Computed values

According to AM05, orthorhombic NbO<sub>4</sub>W (space group Cmmm, orthorhombic) has a density of states within about 0.4 eV of the Fermi level of 0.439 states/eV per atom.
According to DFT (PBEsol), a sheet of GeBiScTe4 (remark: doubtful) has an ionization energy of 5.70 eV.
According to MACE-MPA-0 (machine-learned potential), orthorhombic Fe<sub>3</sub>Mn<sub>2</sub>(001) surface (space group Fmmm, orthorhombic) (9.9 Å slab) has a surface energy of 2.66 J/m².
According to DFT (PBEsol), the LaSiGeTaO8(100) surface (space group I-4m2) (slab thickness = 10.4 Å) has an ionization energy of 6.94 eV.
At the PET-OMat-S+D3(BJ) (machine-learned potential) level, a neutral Zn vacancy (site 3 of 6) in trigonal S<sub>4</sub>SeTeZn<sub>6</sub> (space group P3m1, trigonal) (vs. pure elements, 36 atoms/cell) shows a formation energy of 2.72 eV.
At the HSE06 hybrid DFT level, a neutral As vacancy (site 1 of 4) in monoclinic ordered GaP<sub>0.2</sub>As<sub>0.8</sub> (space group Cm, monoclinic) (30-atom host supercell) (remark: doubtful) shows a net spin moment of the cell of 0.000 μB and a largest spin moment on one atom of 0.000 μB.
At the DFT-LDA level, a neutral In vacancy (next to 1 Au and 12 In) in tetragonal AuIn<sub>2</sub> (space group P4/nmm, tetragonal) (24-atom host supercell, In-rich regime) (remark: doubtful: it includes the strain energy of another functional's geometry) shows a formation energy of 0.75 eV.
According to MACE-MPA-0 (machine-learned potential), monoclinic Al<sub>5</sub>Zn<sub>2</sub> (space group C2/m, monoclinic) has a formation energy of 0.02 eV per atom.
At the r2SCAN meta-GGA level, InGaAl2Sb4 (space group Cm) shows a hole mass (harmonic mean over directions) of 0.125 m_e.
Experimentally, Ta (bcc, Im-3m) has a mean surface energy of 2.8 J/m². At the SevenNet-0 (machine-learned potential) level, α-tantalum(001) surface (8.3 Å slab) shows a surface energy of 2.67 J/m².
According to HSE06 hybrid DFT, trigonal ordered Hg<sub>0.5</sub>Zn<sub>0.5</sub>Se<sub>0.5</sub>Te<sub>0.5</sub> (space group P3m1, trigonal) has a calculated band gap of 0.20 eV.
In experiments on BaSe (cubic, Fm-3m), the electron affinity is 0.95 eV (298 K). At the PBE+rVV10L level, the (001) surface of rock-salt BaSe (space group Fm-3m) (13.1 Å film) shows an electron affinity of 2.46 eV.